First-principles data

Crystal; Case; Method; Remark; Decades of uptake selectivity, oxidised Cu over SiO2, at 150 °C; Decades of uptake selectivity, oxidised Cu over SiO2, at 250 °C
Cu2O(100) (native Cu oxide model, 5.6 bridging OH/nm²) vs. a-SiO2 (4.1 OH/nm²); initial uptake of dicarbonyl(cyclopentadienyl)cobalt with no inhibitor, under 10 Pa of precursor; transition-state theory on HSE06-D3(BJ)//r2SCAN+rVV10 (no better than guessing on published processes); "r2SCAN+rVV10 missed its lab check on sticking probabilities; first steps on ideal surfaces, not a film's selectivity; one patch of a glass that a learned potential made; the slab has a lower form; this approach missed its lab check on selectivity; uptake on SiO2 may be too low; uptake on oxidised Cu may be too low"; 6.3; 5.0